Computed values

rev-vdW-DF2 gives the elementary step MoO(OH)I2* + * → MoOI2* + OH* on Mo(111) a Mo-O distance in the transition state (breaking bond) of 3.04 Å, a magnitude of the transition state's imaginary frequency (rigid slab) of 95 cm-1, a net Bader charge on the adsorbate in the transition state of -1.92 e and a zero-point correction to the forward barrier of -0.06 eV.